Computed values

Compound	Space group	Case	Theory	Remark	Result
orthorhombic BaSrGe₃	Cmcm, No. 63	(001)-oriented surface, t_film = 6.3 Å	hybrid DFT (HSE06)	-	near-Fermi-level density of states (DOS, window half-width ≈ 0.2 eV) 0.508 states/eV per atom
tetragonal UCuPO	P4/nmm, No. 129	(100)-oriented surface, t_film = 3.7 Å	PBEsol+SOC	doubtful: the cells may be in different spin or electronic states, so their differences needn't come from the stated change	near-Fermi-level density of states (DOS, window half-width ≈ 0.2 eV) 1.284 states/eV per atom; maximum spin magnetic moment on a single atom 1.574 Bohr magnetons; largest single-atom μ_orb (magnitude) 1.797 Bohr magnetons
tetragonal YAuBi₂	P4/nmm, No. 129	(101)-oriented surface, t_film = 8.3 Å	DFT (r2SCAN)	-	near-Fermi-level density of states (DOS, window half-width ≈ 0.2 eV) 0.444 states/eV per atom
MnFeGa	I4mm	(110) surface, 3.7 Å film	DFT (r2SCAN)	-	near-Fermi-level density of states (DOS, window half-width ≈ 0.2 eV) 0.587 states/eV per atom; spin polarization around the Fermi energy -19.79 %; maximum spin magnetic moment on a single atom 4.097 Bohr magnetons